compound & space group & functional & result \\
\hline
Sc₅Mg₄Ti & P4/mmm, no. 123 & r²SCAN & average Bader volume per Sc atom 18.3 Å^3; average Bader volume per Mg atom 26.0 Å^3; average Bader volume per Ti atom 33.2 Å^3 \\
Pd₁₅ZnBi₄ & P4/mmm, no. 123 & r²SCAN & average Bader volume per Pd atom 16.5 Å^3; average Bader volume per Zn atom 11.7 Å^3; average Bader volume per Bi atom 18.6 Å^3 \\
Hf₂Rh₂BiAs & Pm, no. 6 & r²SCAN & average Bader volume per Hf atom 14.8 Å^3; average Bader volume per Rh atom 21.1 Å^3; average Bader volume per Bi atom 26.3 Å^3; average Bader volume per As atom 22.2 Å^3 \\
RbKTe & Pnma, no. 62 & r2SCAN+rVV10 & average Bader volume per Rb atom 33.6 Å^3; average Bader volume per K atom 24.4 Å^3; average Bader volume per Te atom 68.3 Å^3 \\
Hf₃Cu₂Ga₄ & Cm, no. 8 & r²SCAN & average Bader volume per Hf atom 15.1 Å^3; average Bader volume per Cu atom 15.3 Å^3; average Bader volume per Ga atom 17.5 Å^3 \\
PrNi2Sb2 & I4/mmm & r²SCAN & average Bader volume per Pr atom 21.8 Å^3; average Bader volume per Ni atom 14.8 Å^3; average Bader volume per Sb atom 24.9 Å^3 \\
GeF₄ & I4/mmm, no. 139 & r2SCAN+rVV10 & average Bader volume per Ge atom 5.6 Å^3; average Bader volume per F atom 12.5 Å^3 \\
C8H6F3NO & P-1 & r2SCAN+rVV10 & average Bader volume per C atom 9.0 Å^3; average Bader volume per H atom 4.8 Å^3; average Bader volume per O atom 16.9 Å^3; average Bader volume per N atom 15.9 Å^3; average Bader volume per F atom 15.3 Å^3 \\
RbNaAgSb & P21/m & r2SCAN+rVV10 & average Bader volume per Rb atom 29.6 Å^3; average Bader volume per Na atom 11.5 Å^3; average Bader volume per Ag atom 28.4 Å^3; average Bader volume per Sb atom 54.3 Å^3 \\
CsAuTe3 & C2/c & r2SCAN+rVV10 & average Bader volume per Cs atom 38.3 Å^3; average Bader volume per Au atom 30.2 Å^3; average Bader volume per Te atom 39.7 Å^3 \\
CuInZrTe₃ & Pnma, no. 62 & r2SCAN+rVV10 & average Bader volume per Cu atom 15.0 Å^3; average Bader volume per In atom 27.0 Å^3; average Bader volume per Zr atom 15.1 Å^3; average Bader volume per Te atom 36.9 Å^3 \\
Hf₂Rh₅Ge & Pbam, no. 55 & r²SCAN & average Bader volume per Hf atom 11.7 Å^3; average Bader volume per Rh atom 16.7 Å^3; average Bader volume per Ge atom 13.6 Å^3 \\
Sr₈As₅S & I4̄, no. 82 & r2SCAN+rVV10 & average Bader volume per Sr atom 20.3 Å^3; average Bader volume per As atom 42.3 Å^3; average Bader volume per S atom 36.4 Å^3 \\
HfTaNiSi₂ & C2/m, no. 12 & r²SCAN & average Bader volume per Hf atom 12.9 Å^3; average Bader volume per Ta atom 15.6 Å^3; average Bader volume per Ni atom 13.5 Å^3; average Bader volume per Si atom 15.6 Å^3 \\
Au₁₀Al₂Bi & Fmmm, no. 69 & r²SCAN & average Bader volume per Au atom 21.2 Å^3; average Bader volume per Al atom 5.4 Å^3; average Bader volume per Bi atom 24.2 Å^3 \\
Ce₃UO₈ & R3̄m, no. 166 & r2SCAN+U & average Bader volume per Ce atom 15.5 Å^3; average Bader volume per U atom 14.6 Å^3; average Bader volume per O atom 12.7 Å^3 \\
TiRuIrPt & Pmmm, no. 47 & r²SCAN & average Bader volume per Ti atom 8.6 Å^3; average Bader volume per Ru atom 14.7 Å^3; average Bader volume per Ir atom 17.0 Å^3; average Bader volume per Pt atom 17.1 Å^3 \\
Ba₃LaPt₂O₉ & C2/c, no. 15 & r²SCAN & average Bader volume per Ba atom 24.0 Å^3; average Bader volume per La atom 17.2 Å^3; average Bader volume per Pt atom 12.0 Å^3; average Bader volume per O atom 13.7 Å^3 \\
Ba₈Cu₃In₄N₅ & Immm, no. 71 & r2SCAN+rVV10 & average Bader volume per Ba atom 27.3 Å^3; average Bader volume per Cu atom 19.3 Å^3; average Bader volume per In atom 34.7 Å^3; average Bader volume per N atom 16.3 Å^3 \\
Rb₄U₃PuO₁₂ & C2/m, no. 12 & r2SCAN+U & average Bader volume per Rb atom 22.3 Å^3; average Bader volume per U atom 15.0 Å^3; average Bader volume per Pu atom 16.3 Å^3; average Bader volume per O atom 14.7 Å^3 \\
La₂Pd₃Ga₂ & Cmcm, no. 63 & r²SCAN & average Bader volume per La atom 21.9 Å^3; average Bader volume per Pd atom 23.7 Å^3; average Bader volume per Ga atom 16.8 Å^3 \\
HfCoP & Pnma, no. 62 & r²SCAN & average Bader volume per Hf atom 12.4 Å^3; average Bader volume per Co atom 11.6 Å^3; average Bader volume per P atom 16.2 Å^3 \\
Y₂Co₂NiB₆ & Cmmm, no. 65 & r²SCAN & average Bader volume per Y atom 12.6 Å^3; average Bader volume per Co atom 11.2 Å^3; average Bader volume per Ni atom 11.7 Å^3; average Bader volume per B atom 9.1 Å^3 \\
Zr & Ibam & r²SCAN & average Bader volume per Zr atom 23.5 Å^3 \\
Cu₂InGaTe₄ & I4̄2m, no. 121 & r2SCAN+rVV10 & average Bader volume per Cu atom 17.0 Å^3; average Bader volume per In atom 24.3 Å^3; average Bader volume per Ga atom 18.4 Å^3; average Bader volume per Te atom 37.5 Å^3 \\
CeSiI & P3̄m1, no. 164 & r2SCAN+rVV10 & average Bader volume per Ce atom 22.0 Å^3; average Bader volume per Si atom 21.2 Å^3; average Bader volume per I atom 44.8 Å^3 \\
Ba2Mg12Ag7 & P-6 & r²SCAN & average Bader volume per Ba atom 30.0 Å^3; average Bader volume per Mg atom 9.3 Å^3; average Bader volume per Ag atom 44.6 Å^3 \\
VMnFeIr & F4̄3m, no. 216 & r²SCAN & average Bader volume per V atom 9.4 Å^3; average Bader volume per Mn atom 10.3 Å^3; average Bader volume per Fe atom 12.3 Å^3; average Bader volume per Ir atom 20.4 Å^3 \\
MgCdTi2O6 & R3 & r²SCAN & average Bader volume per Mg atom 4.8 Å^3; average Bader volume per Cd atom 13.7 Å^3; average Bader volume per Ti atom 7.0 Å^3; average Bader volume per O atom 12.9 Å^3 \\
MnNi₆Ir₂ & P1̄, no. 2 & r²SCAN & average Bader volume per Mn atom 9.6 Å^3; average Bader volume per Ni atom 10.7 Å^3; average Bader volume per Ir atom 16.2 Å^3 \\
HfNbSi & P4/nmm, no. 129 & r²SCAN & average Bader volume per Hf atom 15.6 Å^3; average Bader volume per Nb atom 15.7 Å^3; average Bader volume per Si atom 21.8 Å^3 \\
C₁₉H₁₄N₂O₂ & P1̄, no. 2 & r2SCAN+rVV10 & average Bader volume per C atom 10.2 Å^3; average Bader volume per H atom 6.4 Å^3; average Bader volume per O atom 18.3 Å^3; average Bader volume per N atom 13.3 Å^3 \\